DFT results

According to ωB97M-V//ωB97X-D3(BJ), the gas-phase dissociation Zr(NMe2)(OH)2⁺ → Zr(NMe2)(OH)⁺ + OH (remark: not checked against measurements) has a D(0 K) of 5.50 eV.

At the r2SCAN+rVV10 level, the perovskite phase of BaSnO₃ (stress-free, space group Pm-3m, pseudocubic axes a ≤ b ≤ c) (remark: not checked against measurements; from finite fields, so perhaps 2-3% low) shows an optical dielectric constant along the a axis of 4.12, an ε^∞_bb of 4.12 and an electronic (ion-clamped) permittivity along c of 4.33.

At the PBE0-D3(BJ)//ωB97X-D3(BJ) level, the product complex of the gas-phase ligand exchange Rh(acac)(cod) + SiH2Cl2 → Rh(cod)Cl + SiH2ClOC(CH3)(CHC(CH3)(O)) (singlet; acac: acetylacetonate, cod: 1,5-cyclooctadiene) (remark: not checked against measurements) shows an enthalpy relative to the separated reactants at 298 K of -43.0 kJ/mol.

According to HSE06 on r2SCAN+rVV10 geometries, a free-standing (110) film of 2 cation layers cut from tetragonal (P42/nmc) ZrO2 (indexed on a 3.6 × 3.6 × 5.2 Å cell, with 2 H2O taken up on each face per 26 Å² cell) (remark: not checked against measurements; sensitive to the arrangement of H; the k-mesh can miss a band edge) has a two-surface average ionization energy (IE) of 6.53 eV, an E_ea averaged over the two sides of 0.79 eV and a calculated E_g (counting any surface states) of 5.74 eV.

At the DLPNO-CCSD(T)/CBS//B3LYP-D4 plus ωB97M-V/SMD solvation level, the reaction CH₃C(O)OOH + GeF(OH)₂(SiH₃) → CH₃COOH + GeF(OH)₂(OSiH₃) in aqueous solution (non-ionized species at 1 mol·L⁻¹ in pure water, solvent not modeled explicitly) (remark: checked against only a few measurements) shows a reaction free energy at 25 °C of -442.3 kJ/mol.

At the rev-vdW-DF2 on r2SCAN+rVV10 geometries level, one H2O molecule in phosphosilicate glass (PSG) with P:Si = 1:8 (Si₃₂P₄O₇₄ model) (at the minimum-energy site of one simulation cell, centre 2.3 Å from the closest atom of the guest-free glass, closest contact H···O = 2.00 Å) (remark: not checked against measurements; the glass is a bond-switching model) shows a gas insertion energy E_ins (w.r.t. the free gas, negative for binding) of -0.44 eV.

At the RPBE on rescaled r2SCAN geometries level, a freestanding 0.57-nm-thick (110)-oriented thin film of copper dialuminide in I4/mcm, no. 140 ([11̄1̄] transport at 300 K, 5-atomic-layer slab with two Al-terminated surfaces, each cleaved 1.35 Å above the underlying Al layer, top side carrying an ordered N adlayer of 4.9 × 10¹⁴ atoms/cm²) (remark: not checked against measurements) shows a Sharvin conductance per width G_Sh/W at a Fermi-level offset of -0.2 eV of 3.00 G₀/nm, a Sharvin conductance per width G_Sh/W at a Fermi-level offset of -0.1 eV of 4.61 G₀/nm, a Sharvin conductance per width G_Sh/W at a Fermi-level offset of +0.1 eV of 5.39 G₀/nm and a Sharvin conductance per width G_Sh/W at a Fermi-level offset of +0.2 eV of 4.30 G₀/nm.

According to LAK on r2SCAN geometries, an In atom (bonded to 6 O; 3.78 Å from the defect) at an O vacancy (charge +2; the missing O was bonded to 2 In and 2 Ga; nearest metals In at 2.2 Å, Ga at 2.4 Å, In at 2.5 Å, Ga at 2.6 Å and Ga at 3.4 Å) in amorphous indium gallium oxide with an atomic In:Ga ratio of 3:1 (remark: such values missed their lab check, which had only other elements; a learned potential made the glass; includes a lasting rearrangement of the glass) has a nuclear quadrupole interaction constant C_Q(¹¹⁵In) of 168 MHz.

According to optB88-vdW//rev-vdW-DF2, Mo(NO)_ads on molybdenum (110) (remark: the same calculation in rev-vdW-DF2 missed its lab check; a ligand is bound by another atom than usual; some starts fell apart, so it may be short-lived) has an E_f (vs. Mo(s), NH₃(g), H₂O(g), H₂(g)) of 1.34 eV.

According to a collision-limit estimate on r2SCAN-D4//PBE0-D3(BJ), the gas-phase reaction AlMe2Cl(PH3) → AlMe2Cl + PH3 (remark: not checked against measurements) has a log10 k_∞ (s⁻¹), upper bound, 200 °C of 11.5, a log10 k_∞ (s⁻¹), upper bound, 300 °C of 12.4 and a log10 k_∞ (s⁻¹), upper bound, 400 °C of 13.0.

At the rev-vdW-DF2//r2SCAN+rVV10 level, adsorption system of ClF₃ on hydroxylated Al₂O₃(0001) (α phase), 15.3 bridging OH nm^-2 (0.73 intact molecules per nm²) (remark: not checked against measurements) shows an E_ad (negative values indicate attraction to the surface) of -1.24 eV.

At the a collision-limit estimate on r2SCAN-D4//PBE0-D3(BJ) level, the gas-phase reaction YCl3(py) → YCl3 + pyridine (py: pyridine) (remark: not checked against measurements) shows a log10 k_∞ (s⁻¹), upper bound, 200 °C of 0.6, a log10 k_∞ (s⁻¹), upper bound, 300 °C of 3.6 and a log10 k_∞ (s⁻¹), upper bound, 400 °C of 5.7.